Relaxed structures from a DFT study of a C vacancy near the interface of SiO2 on 4H-SiC(1-100)

They can include metastable forms and reference structures, such as a clean host or a free molecule. Learned potentials proposed many of the starting structures, and made any amorphous part.

A periodic cell (C79H4O69Si112, charge -4), relaxed in r2SCAN:
264
Lattice="12.3112 0 0 0 10.0772 0 -0.1149 0.7693 25.09" pbc="T T T"
Si 4.583 5.312 0.215
C 4.677 7.217 0.202
H 3.005 10.033 0.189
Si 1.469 5.294 0.326
Si 7.765 5.25 0.285
C 1.464 7.179 0.255
Si 10.714 5.098 0.386
C 10.662 6.974 0.363
Si 8.716 7.55 0.724
Si 3.014 2.799 1.142
C 6.111 4.608 1.077
C 9.111 9.623 1.134
Si 9.182 2.636 1.247
Si 12.266 2.618 1.172
Si 6.096 2.728 1.168
C 9.194 4.432 1.21
C 12.302 4.506 1.172
C 3.039 4.692 1.185
Si 12.182 7.721 1.196
Si 3.062 7.765 1.153
Si 6.278 7.872 1.184
C 3.01 9.634 1.212
C 12.186 9.598 1.19
C 6.09 9.746 1.211
Si 1.451 0.171 2.044
C 1.51 2.071 2.032
C 4.522 2.136 2.027
Si 10.636 0.105 2.064
Si 4.547 0.237 2.05
Si 7.645 0.187 2.086
C 10.734 2.013 2.086
C 7.614 2.081 2.089
Si 6.1 5.24 2.897
Si 9.16 5.203 2.925
C 3.02 7.138 2.935
C 6.084 7.126 2.938
C 9.124 7.062 2.865
Si 12.258 5.183 2.951
Si 3.028 5.252 2.96
C 12.247 7.079 2.951
Si 1.485 2.694 3.823
Si 4.543 2.719 3.818
Si 7.626 2.703 3.838
Si 10.716 2.676 3.833
C 1.493 4.584 3.844
C 4.564 4.605 3.823
C 7.62 4.58 3.823
C 10.714 4.562 3.829
Si 1.466 7.735 3.824
Si 7.655 7.711 3.79
Si 10.646 7.693 3.767
Si 4.565 7.756 3.814
C 1.461 9.624 3.825
C 4.552 9.645 3.822
C 7.637 9.612 3.848
C 10.687 9.585 3.839
Si 3.013 0.18 4.712
Si 6.095 0.178 4.712
Si 9.172 0.162 4.73
Si 12.225 0.161 4.714
C 3.012 2.077 4.714
C 6.083 2.074 4.704
C 9.174 2.064 4.727
C 12.254 2.061 4.717
Si 1.479 5.216 5.619
Si 4.56 5.232 5.596
Si 7.635 5.223 5.59
Si 10.71 5.214 5.593
C 1.476 7.109 5.609
C 4.554 7.125 5.603
C 7.636 7.111 5.598
C 10.701 7.101 5.586
Si 3.009 2.697 6.484
Si 6.096 2.697 6.468
Si 9.18 2.692 6.495
Si 12.247 2.691 6.487
C 3.024 4.589 6.506
C 6.093 4.587 6.477
C 9.179 4.582 6.491
C 12.243 4.583 6.504
Si 3.013 7.743 6.499
Si 6.111 7.744 6.481
Si 9.17 7.736 6.49
Si 12.239 7.735 6.489
C 3.016 9.628 6.487
C 6.1 9.629 6.487
C 9.186 9.622 6.505
C 12.243 9.62 6.493
C 4.558 2.073 7.343
C 1.464 2.063 7.373
C 7.635 2.065 7.366
C 10.72 2.077 7.405
Si 1.471 10.232 7.377
Si 7.647 10.237 7.375
Si 4.559 10.253 7.358
Si 10.718 10.254 7.394
Si 6.098 5.224 8.239
Si 3.035 5.223 8.285
Si 9.193 5.225 8.263
Si 12.236 5.223 8.279
C 3.034 7.112 8.282
C 6.116 7.112 8.256
C 9.189 7.113 8.276
C 12.237 7.108 8.284
Si 1.46 2.688 9.137
Si 4.568 2.701 9.091
Si 7.641 2.697 9.129
C 7.635 4.589 9.104
Si 1.481 7.746 9.133
Si 4.599 7.733 9.143
Si 7.651 7.75 9.143
C 4.573 9.618 9.136
Si 10.727 2.709 9.188
C 1.468 4.582 9.156
C 4.588 4.588 9.176
C 10.711 4.598 9.216
Si 10.709 7.749 9.178
C 1.473 9.62 9.164
C 7.661 9.625 9.156
C 10.736 9.638 9.188
C 3.026 2.044 9.925
C 6.086 2.065 9.972
C 9.177 2.077 10.031
Si 3.018 10.228 10.024
Si 6.125 10.258 10.014
C -0.043 2.096 10.122
Si -0.026 10.27 10.108
Si 9.183 10.276 10.063
Si 7.633 5.235 10.842
Si 1.467 5.235 10.912
C 1.501 7.124 10.931
C 4.646 7.104 10.935
Si 4.633 5.214 10.976
Si 10.704 5.249 11.011
C 7.668 7.131 10.952
C 10.697 7.139 10.998
Si 3.016 2.691 11.613
Si 6.049 2.668 11.713
Si 9.19 2.673 11.793
C 3.017 4.583 11.751
C 9.111 4.554 11.774
Si 3.099 7.697 11.775
Si -0.05 7.766 11.806
Si 6.152 7.802 11.841
C 3.068 9.558 11.808
C 6.117 9.662 11.783
Si -0.033 2.737 11.927
C 6.193 4.547 11.867
C 12.251 4.639 11.937
Si 9.174 7.812 11.884
C -0.039 9.616 11.907
C 9.216 9.68 11.855
C 1.594 2.036 12.65
C 4.498 2.078 12.595
C 7.587 2.106 12.626
Si 7.635 10.332 12.639
C 10.716 2.073 12.728
Si 1.554 10.228 12.654
Si 4.58 10.254 12.661
Si 10.749 10.271 12.795
O 8.695 4.942 13.153
O 3.252 6.922 13.244
O 12.244 7.103 13.319
Si 2.974 5.327 13.444
Si 7.152 4.439 13.506
O 6.387 7.497 13.488
O 8.981 7.56 13.535
Si 0.08 5.506 13.6
H 10.646 2.467 13.751
O 7.299 2.839 13.904
O 2.11 2.522 13.978
Si 3.754 2.773 14.107
H 4.62 9.844 14.086
O 1.552 5.236 14.213
O 1.729 9.72 14.218
O 7.615 9.738 14.188
O 3.997 4.405 14.331
Si 7.663 8.115 14.335
O 10.831 9.863 14.408
O 11.384 5.129 14.818
O 6.68 5.134 14.864
O 4.228 2.093 15.481
Si 1.783 9.021 15.652
O 2.814 7.757 15.771
Si 11.213 9.432 15.912
O 7.674 7.855 15.952
O 0.264 8.544 15.998
O 11.071 3.11 16.428
Si 11.361 4.705 16.366
Si 6.149 5.186 16.371
O 5.13 6.449 16.44
O 9.996 8.683 16.645
O 2.31 10.12 16.749
Si 4.046 7.567 16.815
O 11.536 0.627 16.857
Si 4.224 2.874 16.888
O 5.511 3.821 16.965
O 2.981 3.898 17.053
O 10.155 5.456 17.119
O 4.672 9.077 17.056
O 0.471 4.951 17.156
O 7.452 5.283 17.283
Si 8.534 8.374 17.257
Si 11.741 2.068 17.466
O 0.987 2.445 17.706
Si 3.629 10.189 17.696
Si 1.577 3.953 17.826
O 4.195 1.619 17.924
Si 8.826 5.55 18.038
O 7.837 9.66 18.02
O 3.382 7.139 18.235
O 8.702 7.159 18.362
O 11.078 2.269 18.919
O 8.928 4.388 19.179
O 3.269 9.631 19.178
O 1.91 4.352 19.353
Si 3.492 8.064 19.566
O 9.73 9.854 19.596
Si 8.142 10.232 19.551
O 7.985 1.816 19.83
O 4.991 7.883 20.114
O 11.95 8.266 20.164
Si 8.633 3.293 20.38
Si 11.372 2.242 20.517
O 2.29 7.611 20.51
O 7.18 9.349 20.559
Si 10.891 9.426 20.65
O 11.718 0.72 20.942
Si 1.307 4.411 20.859
O 0.277 3.176 20.995
O 0.494 5.815 20.97
Si 0.766 7.416 21.011
O 9.998 2.829 21.125
Si 6.226 8.121 21.142
O 6.996 6.705 21.293
O 7.875 4.233 21.484
O 2.515 4.216 21.939
O 10.018 8.944 21.874
Si 7.896 5.71 22.245
O 9.325 6.503 22.329
O 0.69 7.971 22.494
O 5.531 8.402 22.558
Si 9.625 7.954 23.069
O 2.959 8.958 23.174
Si 2.779 4.556 23.521
Si 1.407 8.796 23.682
Si 4.504 8.947 23.686
O 0.751 10.304 23.687
O 7.576 0.961 23.846
O 4.126 5.461 23.774
O 7.4 5.524 23.765
O 4.933 10.532 23.764
O 10.454 0.844 23.87
O 1.471 5.451 23.89
O 10.93 7.969 24.03
O 8.435 8.494 23.989
H 10.626 5.383 24.081
Si 11.932 1.002 24.578
Si 6.131 1.163 24.603
Si 9.019 1.181 24.613
O 2.86 3.289 24.565
O 12.194 2.621 24.772
O 5.915 2.778 24.765
O 9.074 2.815 24.807

A periodic cell (C79H4O69Si112, charge -3, net moment 1 μB), relaxed in r2SCAN:
264
Lattice="12.3112 0 0 0 10.0772 0 -0.1149 0.7693 25.09" pbc="T T T"
Si 4.583 5.312 0.213
C 4.68 7.216 0.204
H 3.007 10.032 0.191
Si 1.47 5.294 0.323
Si 7.764 5.251 0.282
C 1.465 7.178 0.256
Si 10.714 5.099 0.385
C 10.661 6.975 0.365
Si 8.716 7.552 0.713
Si 3.015 2.8 1.139
C 6.111 4.608 1.08
Si 3.064 7.764 1.15
C 9.113 9.624 1.135
Si 9.183 2.638 1.244
Si 12.268 2.619 1.169
Si 6.097 2.728 1.166
C 9.194 4.434 1.211
C 12.302 4.508 1.174
C 3.039 4.692 1.187
Si 12.184 7.721 1.193
Si 6.279 7.871 1.182
C 3.012 9.633 1.215
C 12.188 9.598 1.192
C 6.091 9.746 1.213
Si 1.452 0.172 2.041
Si 4.549 0.238 2.048
C 1.511 2.071 2.032
C 4.523 2.136 2.028
Si 10.637 0.107 2.061
Si 7.647 0.188 2.083
C 10.736 2.014 2.086
C 7.615 2.082 2.089
Si 6.1 5.24 2.895
Si 9.161 5.204 2.923
Si 12.257 5.183 2.949
C 3.023 7.138 2.938
C 6.087 7.126 2.941
C 9.128 7.062 2.873
Si 3.029 5.252 2.958
C 12.25 7.08 2.954
Si 1.485 2.693 3.817
Si 4.544 2.719 3.813
Si 7.628 2.703 3.833
Si 10.717 2.677 3.828
C 1.492 4.584 3.847
C 4.564 4.605 3.825
C 7.62 4.581 3.825
C 10.714 4.563 3.83
Si 1.469 7.736 3.822
Si 7.658 7.711 3.788
Si 10.65 7.694 3.766
Si 4.568 7.756 3.811
C 1.463 9.624 3.827
C 4.553 9.646 3.825
C 7.638 9.612 3.85
C 10.688 9.587 3.842
Si 3.012 0.18 4.707
Si 6.098 0.179 4.708
Si 9.171 0.162 4.726
Si 12.229 0.161 4.709
C 3.013 2.077 4.713
C 6.085 2.075 4.703
C 9.175 2.064 4.727
C 12.256 2.061 4.717
Si 1.479 5.218 5.617
Si 4.562 5.231 5.593
Si 7.636 5.225 5.587
Si 10.711 5.214 5.59
C 1.48 7.111 5.614
C 4.558 7.126 5.606
C 7.64 7.113 5.604
C 10.705 7.102 5.591
Si 3.011 2.698 6.478
Si 6.098 2.698 6.462
Si 9.182 2.694 6.49
Si 12.248 2.693 6.482
C 3.025 4.59 6.508
C 6.095 4.588 6.478
C 9.181 4.583 6.492
C 12.244 4.584 6.505
Si 3.019 7.741 6.496
Si 6.112 7.742 6.479
Si 9.175 7.734 6.487
Si 12.239 7.733 6.487
C 3.014 9.627 6.49
C 6.102 9.629 6.49
C 9.186 9.622 6.508
C 12.244 9.62 6.496
C 4.559 2.074 7.339
C 1.465 2.068 7.37
C 7.637 2.069 7.363
C 10.723 2.078 7.404
Si 1.472 10.242 7.375
Si 7.647 10.245 7.373
Si 4.56 10.254 7.357
Si 10.719 10.256 7.394
Si 6.1 5.223 8.237
Si 3.032 5.222 8.286
Si 9.189 5.225 8.261
Si 12.238 5.221 8.279
C 3.036 7.113 8.287
C 6.119 7.113 8.259
C 9.19 7.115 8.279
C 12.242 7.11 8.289
Si 1.461 2.69 9.133
Si 4.569 2.701 9.085
Si 7.641 2.699 9.124
C 7.635 4.59 9.105
Si 1.483 7.743 9.144
Si 4.6 7.732 9.148
C 4.573 9.617 9.135
Si 10.729 2.708 9.185
C 1.466 4.583 9.159
C 4.587 4.589 9.177
C 10.709 4.599 9.216
Si 7.653 7.748 9.15
Si 10.709 7.747 9.183
C 1.473 9.622 9.163
C 7.66 9.627 9.155
C 10.735 9.636 9.188
C 3.027 2.045 9.922
C 6.086 2.066 9.968
C 9.176 2.076 10.029
Si 3.024 10.226 10.016
Si 6.119 10.258 10.007
C -0.04 2.096 10.121
Si -0.034 10.268 10.1
Si 9.187 10.272 10.058
Si 7.634 5.234 10.844
Si 1.466 5.235 10.916
C 1.5 7.124 10.937
C 4.647 7.107 10.941
Si 4.631 5.217 10.979
Si 10.703 5.252 11.013
C 7.666 7.131 10.954
C 10.696 7.143 11.003
Si 3.016 2.693 11.613
Si 6.052 2.67 11.712
Si 9.191 2.676 11.792
C 3.017 4.584 11.751
C 9.111 4.555 11.773
Si 3.096 7.697 11.778
Si -0.049 7.766 11.811
Si 6.154 7.802 11.845
C 3.062 9.562 11.804
C 6.118 9.667 11.778
Si -0.033 2.744 11.93
C 6.193 4.547 11.865
C 12.249 4.644 11.938
Si 9.168 7.813 11.887
C -0.038 9.621 11.902
C 9.212 9.685 11.854
C 4.499 2.082 12.591
C 7.587 2.111 12.629
C 1.596 2.042 12.656
C 10.716 2.079 12.727
Si 1.554 10.225 12.672
Si 4.577 10.262 12.658
Si 7.633 10.331 12.654
Si 10.748 10.278 12.799
O 8.695 4.942 13.15
O 3.255 6.924 13.244
O 12.24 7.107 13.322
Si 2.975 5.33 13.448
Si 7.152 4.443 13.511
O 6.38 7.502 13.487
O 8.973 7.564 13.533
Si 0.075 5.509 13.607
H 10.644 2.473 13.75
O 7.299 2.838 13.898
O 2.115 2.519 13.972
Si 3.759 2.775 14.112
H 4.613 9.836 14.075
O 1.551 5.237 14.207
O 1.727 9.718 14.222
O 7.608 9.736 14.192
O 3.999 4.405 14.326
Si 7.656 8.111 14.345
O 10.828 9.854 14.399
O 11.379 5.127 14.817
O 6.677 5.133 14.864
O 4.231 2.092 15.48
Si 1.779 9.016 15.663
O 2.81 7.753 15.771
Si 11.207 9.431 15.913
O 7.667 7.853 15.955
O 0.258 8.541 15.992
O 11.066 3.11 16.425
Si 11.358 4.704 16.37
Si 6.148 5.186 16.377
O 5.126 6.446 16.433
O 9.986 8.683 16.634
O 11.531 0.63 16.845
Si 4.043 7.564 16.819
O 2.307 10.119 16.75
Si 4.224 2.871 16.893
O 5.511 3.817 16.962
O 2.98 3.894 17.046
O 0.472 4.95 17.148
O 10.154 5.458 17.12
O 4.668 9.075 17.05
O 7.454 5.285 17.279
Si 8.53 8.374 17.265
Si 11.737 2.068 17.465
O 0.984 2.443 17.696
Si 3.627 10.184 17.7
Si 1.576 3.951 17.823
O 4.194 1.614 17.923
Si 8.826 5.549 18.043
O 7.833 9.661 18.02
O 3.381 7.135 18.237
O 8.7 7.159 18.364
O 11.078 2.266 18.917
O 8.925 4.387 19.181
O 3.267 9.625 19.179
O 1.908 4.35 19.349
Si 3.491 8.059 19.57
O 9.728 9.848 19.593
Si 8.14 10.232 19.553
O 7.985 1.815 19.832
O 4.99 7.879 20.118
O 11.946 8.261 20.166
Si 8.633 3.291 20.382
Si 11.373 2.238 20.517
O 2.288 7.606 20.513
O 7.179 9.348 20.56
Si 10.89 9.423 20.648
O 11.717 0.716 20.94
Si 1.306 4.407 20.857
O 0.279 3.171 20.994
O 0.493 5.81 20.972
Si 0.763 7.41 21.011
O 10 2.827 21.125
Si 6.227 8.119 21.142
O 6.999 6.704 21.295
O 7.878 4.231 21.489
O 2.516 4.214 21.938
O 10.017 8.947 21.877
Si 7.897 5.708 22.245
O 9.325 6.502 22.337
O 0.688 7.966 22.496
O 5.536 8.402 22.561
Si 9.627 7.955 23.068
O 2.96 8.954 23.176
Si 2.78 4.553 23.516
Si 1.408 8.793 23.678
Si 4.506 8.946 23.683
O 0.754 10.303 23.69
O 7.576 0.959 23.849
O 4.125 5.459 23.777
O 7.399 5.525 23.767
O 4.931 10.532 23.769
O 10.455 0.843 23.873
O 1.471 5.447 23.892
O 10.93 7.971 24.034
O 8.439 8.497 23.993
H 10.627 5.381 24.082
Si 11.935 1.002 24.575
Si 6.131 1.163 24.601
Si 9.02 1.181 24.611
O 2.861 3.289 24.567
O 12.196 2.621 24.774
O 5.915 2.778 24.766
O 9.075 2.816 24.808

A periodic cell (C79H4O69Si112, charge +3, net moment 1 μB), relaxed in r2SCAN:
264
Lattice="12.3112 0 0 0 10.0772 0 -0.1149 0.7693 25.09" pbc="T T T"
Si 7.731 5.139 0.043
Si 4.571 5.28 0.148
C 1.57 7.192 0.232
C 4.661 7.208 0.151
H 3.07 10.05 0.166
Si 10.852 5.138 0.318
Si 1.543 5.298 0.308
C 10.872 7.031 0.364
C 9.211 4.557 1.047
C 6.17 4.662 1.001
Si 0.042 2.651 1.134
Si 6.173 2.722 1.103
Si 3.073 2.804 1.104
Si 9.348 7.749 1.11
C 9.215 9.618 1.118
Si 9.232 2.696 1.179
C 0.054 4.535 1.168
C 3.097 4.694 1.18
Si 0.064 7.783 1.173
Si 3.065 7.793 1.154
C 3.084 9.659 1.194
C 6.205 9.687 1.153
C 12.289 9.652 1.169
Si 5.876 7.917 1.28
Si 1.535 0.219 2.041
Si 4.599 0.267 2.039
C 1.579 2.103 2.02
C 7.69 2.096 2.042
C 10.778 2.081 2.03
C 4.616 2.152 1.981
Si 7.719 0.199 2.081
Si 10.77 0.182 2.064
C 9.186 7.108 2.844
Si 0.009 5.209 2.936
Si 6.144 5.227 2.86
Si 9.206 5.21 2.869
Si 3.078 5.263 2.945
C 0.006 7.113 2.921
C 6.154 7.135 2.888
C 3.078 7.157 2.924
Si 1.545 2.724 3.807
Si 4.609 2.735 3.797
Si 7.688 2.717 3.814
Si 10.77 2.71 3.808
C 1.543 4.612 3.831
C 4.623 4.622 3.791
C 7.677 4.61 3.768
C 10.749 4.602 3.778
Si 10.77 7.745 3.792
Si 1.529 7.764 3.831
Si 4.58 7.788 3.836
Si 7.696 7.764 3.804
C 7.699 9.641 3.827
C 10.758 9.629 3.82
C 1.528 9.651 3.813
C 4.619 9.67 3.801
Si -0.008 0.197 4.71
Si 3.065 0.21 4.706
Si 6.155 0.21 4.707
Si 9.236 0.197 4.723
C -0.005 2.095 4.688
C 3.077 2.102 4.687
C 6.148 2.099 4.677
C 9.231 2.093 4.698
Si 1.528 5.239 5.611
Si 4.613 5.24 5.582
Si 7.685 5.238 5.571
Si 10.754 5.232 5.573
C 1.53 7.133 5.601
C 4.614 7.139 5.584
C 7.691 7.132 5.563
C 10.753 7.125 5.564
Si -0.014 2.717 6.472
Si 3.065 2.72 6.468
Si 6.149 2.719 6.456
Si 9.233 2.716 6.482
C -0.028 4.607 6.479
C 3.074 4.611 6.485
C 6.147 4.608 6.452
C 9.225 4.605 6.464
Si -0.019 7.754 6.485
Si 3.067 7.759 6.493
Si 6.158 7.763 6.47
Si 9.228 7.756 6.474
C -0.013 9.64 6.481
C 3.067 9.646 6.475
C 6.155 9.648 6.469
C 9.235 9.643 6.487
C 1.516 2.091 7.347
C 4.612 2.093 7.32
C 7.688 2.093 7.345
C 10.771 2.095 7.383
Si 1.523 10.274 7.372
Si 4.611 10.275 7.354
Si 7.695 10.278 7.364
Si 10.772 10.273 7.388
Si 6.137 5.239 8.228
C 6.162 7.131 8.233
C 9.226 7.131 8.248
Si -0.033 5.235 8.271
Si 3.068 5.236 8.279
Si 9.224 5.239 8.251
C -0.028 7.126 8.27
C 3.075 7.129 8.269
Si 1.506 2.706 9.124
Si 4.605 2.719 9.077
Si 7.679 2.72 9.115
C 1.501 4.596 9.143
C 7.672 4.606 9.092
Si 4.637 7.747 9.14
Si 7.692 7.761 9.14
C 1.519 9.638 9.15
C 4.617 9.63 9.118
C 7.7 9.649 9.136
Si 10.781 2.716 9.172
C 4.623 4.609 9.163
C 10.737 4.606 9.205
Si 1.523 7.752 9.153
Si 10.744 7.751 9.172
C 10.775 9.641 9.167
C 3.069 2.059 9.915
C 6.127 2.086 9.956
C 9.215 2.089 10.016
Si 3.077 10.238 10.011
Si 6.147 10.279 9.992
Si 9.241 10.272 10.04
C 0.001 2.099 10.104
Si -0.003 10.27 10.086
Si 7.638 5.252 10.832
Si 1.494 5.241 10.918
C 1.525 7.13 10.932
C 4.677 7.131 10.926
C 7.691 7.145 10.924
Si 4.64 5.24 10.979
Si 10.75 5.248 11.009
C 10.717 7.141 10.984
Si 3.045 2.71 11.62
Si 6.053 2.698 11.699
C 3.039 4.598 11.749
Si 9.265 2.664 11.77
C 9.089 4.569 11.814
Si 3.119 7.709 11.781
Si -0.021 7.754 11.821
Si 6.187 7.815 11.831
C 3.093 9.579 11.793
C 6.16 9.703 11.765
C 9.244 9.694 11.83
Si 0.006 2.75 11.923
C -0.04 4.64 11.931
C 6.206 4.568 11.86
Si 9.189 7.814 11.869
C -0.003 9.62 11.881
C 4.526 2.105 12.606
C 7.592 2.141 12.647
C 1.622 2.044 12.658
C 10.743 2.077 12.721
Si 1.585 10.212 12.703
Si 4.604 10.288 12.666
Si 7.69 10.314 12.679
Si 10.788 10.272 12.8
O 8.712 4.915 13.155
O 3.291 6.939 13.233
O 12.217 7.088 13.316
Si 7.116 4.498 13.52
Si 2.991 5.35 13.465
O 6.4 7.488 13.452
O 8.979 7.534 13.493
Si 0.074 5.493 13.636
H 10.672 2.478 13.743
O 7.425 2.862 13.846
O 2.12 2.525 13.952
H 4.65 9.825 14.067
Si 3.758 2.785 14.152
O 1.563 5.254 14.197
O 1.745 9.684 14.22
O 7.643 9.71 14.187
O 4.004 4.412 14.332
Si 7.671 8.077 14.34
O 10.822 9.797 14.358
O 11.375 5.024 14.801
O 6.613 5.103 14.878
O 4.196 2.087 15.511
Si 1.768 8.98 15.68
O 2.798 7.72 15.783
O 7.658 7.792 15.924
Si 11.194 9.391 15.896
O 0.239 8.498 15.956
Si 11.323 4.667 16.388
Si 6.093 5.15 16.419
O 5.077 6.406 16.498
O 10.965 3.095 16.553
O 9.958 8.664 16.609
O 2.28 10.096 16.75
O 11.527 0.616 16.764
Si 3.982 7.514 16.888
Si 4.184 2.829 16.959
O 5.477 3.773 16.991
O 2.942 3.848 17.141
O 0.449 4.924 17.123
O 10.129 5.49 17.08
Si 8.506 8.34 17.239
O 4.616 9.013 17.157
O 7.435 5.249 17.255
Si 11.677 2 17.512
O 0.906 2.418 17.754
Si 3.566 10.141 17.752
Si 1.505 3.92 17.859
O 7.773 9.641 17.931
O 4.165 1.557 17.964
Si 8.804 5.536 18.006
O 3.262 7.081 18.281
O 8.654 7.14 18.353
O 11.021 1.978 18.986
O 8.903 4.358 19.142
O 3.119 9.591 19.214
O 1.723 4.34 19.405
Si 7.906 10.198 19.474
Si 3.189 8.016 19.603
O 7.82 1.783 19.74
O 9.429 9.72 19.774
Si 8.52 3.224 20.266
O 1.83 7.641 20.371
O 4.581 7.776 20.404
O 6.827 9.324 20.384
Si 11.216 2.083 20.588
O 11.411 8.055 20.643
Si 1.133 4.287 20.901
Si 10.444 9.335 20.95
O 9.837 2.769 21.098
O 0.153 3 21.059
Si 0.465 7.287 21.144
Si 6.018 8.07 21.062
O 0.299 5.672 21.156
O 6.873 6.675 21.158
O 11.357 10.655 21.211
O 7.712 4.158 21.38
O 2.405 4.115 21.943
Si 7.687 5.615 22.073
O 9.346 8.982 22.157
O 9.109 6.404 22.445
O 0.655 7.837 22.648
O 5.683 8.35 22.639
O 3.014 8.914 23.078
Si 9.325 7.792 23.218
Si 2.762 4.508 23.462
O 7.184 5.453 23.638
Si 1.479 8.783 23.624
Si 4.54 8.946 23.595
O 4.11 5.448 23.732
O 0.847 10.3 23.672
O 4.972 10.524 23.736
O 7.68 0.806 23.851
O 10.554 0.877 23.881
O 1.489 5.423 23.909
H 10.799 5.541 23.982
O 10.653 8.164 24.053
Si 12.056 1.047 24.532
Si 6.206 1.124 24.518
Si 9.115 1.201 24.549
O 2.916 3.276 24.556
O -0.03 2.666 24.741
O 6.042 2.732 24.724
O 9.08 2.817 24.768
O 8.219 7.657 24.785
